Computed values

According to HSE06 hybrid DFT, the titanium–oxygen complex (Ti_Hf–O_i) in ferroelectric orthorhombic hafnium oxide (charge +1, spin 1/2, about C1 symmetry, nucleus: O with 3 Hf at 2.05 to 2.13 Å and 1 Ti at 2.70 Å, 2.52 Å from the atom with the most spin) (remark: this charge is never the stable one; the electron may be partly the host's own) has a ¹⁷O HFC principal value A_ii (lowest in magnitude) of -3.37 MHz, a ¹⁷O principal hyperfine coupling constant (middle by magnitude) of -3.47 MHz, a largest-magnitude principal value of the ¹⁷O hyperfine tensor of -16.1 MHz and an A_iso^core(¹⁷O) of 3.17 MHz.